WRuB4 [P-6m2], (11-20) surface, 7.3 Å film | GGA-PBEsol | WF: 4.83 eV
LaMnSbO6 [P312], (11-20) surface, 7.7 Å film | r²SCAN | electron affinity: 4.72 eV